Calculated properties

## cubic Mg₃Rh₄Sn (space group Im3̄m)
r2SCAN meta-GGA results
rigidity modulus: 82 GPa
E: 208 GPa

## Er2ZnS4 (space group Pnma)
r²SCAN+rVV10 results
rigidity modulus: 32 GPa
E: 84 GPa

## monoclinic Cu₃TiO₆ (space group C2/m)
r2SCAN meta-GGA results
rigidity modulus: 56 GPa
E: 152 GPa

## monoclinic Gd₇LuGa₈O₂₄ (space group Cm)
r2SCAN meta-GGA results
rigidity modulus: 91 GPa
E: 236 GPa